First-principles data

r2SCAN meta-GGA run on Ca2Ni7ZnAs3 [No. 119] finished: unscreened plasma frequency = 2.90 eV, RMS Fermi velocity = 2.92 ×10⁵ m/s, electrical resistivity times electron MFP = 18.7 ×10⁻¹⁶ Ω m², smallest principal plasma frequency = 1.00 eV, largest principal value of ωp = 3.49 eV, figure of merit ρλ along the optimal transport axis = 13.0 ×10⁻¹⁶ Ω m²
r2SCAN meta-GGA run on MgTi2Pd8 [C2/m] finished: unscreened plasma frequency = 2.98 eV, RMS Fermi velocity = 2.85 ×10⁵ m/s, electrical resistivity times electron MFP = 17.2 ×10⁻¹⁶ Ω m², smallest principal plasma frequency = 2.78 eV, largest principal value of ωp = 3.18 eV, figure of merit ρλ along the optimal transport axis = 15.4 ×10⁻¹⁶ Ω m²
r2SCAN meta-GGA run on RhPd2Pt2 [No. 12] finished: unscreened plasma frequency = 5.86 eV, RMS Fermi velocity = 4.03 ×10⁵ m/s, electrical resistivity times electron MFP = 6.83 ×10⁻¹⁶ Ω m², smallest principal plasma frequency = 5.30 eV, largest principal value of ωp = 6.23 eV, figure of merit ρλ along the optimal transport axis = 6.27 ×10⁻¹⁶ Ω m²
r2SCAN meta-GGA run on Ca2IrAl3 [No. 166] finished: unscreened plasma frequency = 4.50 eV, RMS Fermi velocity = 5.77 ×10⁵ m/s, electrical resistivity times electron MFP = 15.2 ×10⁻¹⁶ Ω m², smallest principal plasma frequency = 4.15 eV, largest principal value of ωp = 5.13 eV, figure of merit ρλ along the optimal transport axis = 12.2 ×10⁻¹⁶ Ω m²